Simulation summary

When rhombohedral Bi3S6Sc (R-3) is calculated with MACE-MPA-0 (machine-learned potential), the bulk modulus is 49 GPa.
We ran GGA-PBEsol on orthorhombic MgO5TiZr (Cmc2_1) and found that its bulk modulus is 152 GPa.
When trigonal Al2ScSi2 (P-3m1) is calculated with PET-OMAD-S (machine-learned potential), the bulk modulus is 84 GPa.
We ran r²SCAN on orthorhombic CS2Sc4Se (Cmmm) and found that its bulk modulus is 111 GPa.
We ran B3LYP on rhombohedral CaCu3Ge3O12Si (R-3) and found that its bulk modulus is 227 GPa.
When triclinic Al3Ga2InP2Sb4 (P1) is calculated with PET-OMAD-S+D3(BJ) (machine-learned potential), the bulk modulus is 60 GPa.
We ran PET-OMAD-S (machine-learned potential) on RhAu2Zn3 (P4/mmm) and found that its bulk modulus is 145 GPa.
We ran MACE-MPA-0 (machine-learned potential) on orthorhombic AgBa2O3 (Immm) and found that its bulk modulus is 73 GPa.
We ran PET-OMat-S (machine-learned potential) on rhombohedral N2Sc2Zr (R-3m) and found that its bulk modulus is 126 GPa.
We ran r²SCAN on monoclinic In2NbO8Ta (P2) and found that its bulk modulus is 186 GPa.
When orthorhombic AsSbSr3 (Pmmn) is calculated with PET-OMAD-S+D3(BJ) (machine-learned potential), the bulk modulus is 38 GPa.
We ran GGA-PBEsol on tetragonal AlCa5Mg4 (P4/mmm) and found that its bulk modulus is 29 GPa.
When orthorhombic Co3NiPd (Cmcm) is calculated with MACE-MPA-0 (machine-learned potential), the bulk modulus is 186 GPa.
We ran rVV10 on rhombohedral S4Se2Sn3 (R3) and found that its bulk modulus is 36 GPa.
We ran PET-OMAD-S (machine-learned potential) on monoclinic AsLi6PS2Se6 (Cm) and found that its bulk modulus is 29 GPa.
When triclinic Mo4NiW (P-1) is calculated with SevenNet-l3i5 (machine-learned potential), the bulk modulus is 243 GPa.
When tetragonal CaLa4MgZn6 (I4/mmm) is calculated with PET-OMat-S (machine-learned potential), the bulk modulus is 40 GPa.
We ran SevenNet-l3i5 (machine-learned potential) on tetragonal AuCu4Mg4 (I4/mmm) and found that its bulk modulus is 79 GPa.
We ran MACE-MPA-0 (machine-learned potential) on monoclinic Co2NiPd5 (P2/m) and found that its bulk modulus is 167 GPa.
We ran r²SCAN on orthorhombic AsSSc3Se (Imm2) and found that its bulk modulus is 93 GPa.
When orthorhombic Fe3Ni5 (Cmmm) is calculated with r²SCAN, the bulk modulus is 205 GPa.
When Ti6CO2 (Pnnm) is calculated with GGA-PBEsol, the bulk modulus is 187 GPa.
We ran PET-OMat-S (machine-learned potential) on rhombohedral Ag2Ca2Ge2La (R-3m) and found that its bulk modulus is 42 GPa.
When tetragonal Al2AuSc3 (P4/mmm) is calculated with HSE, the bulk modulus is 89 GPa.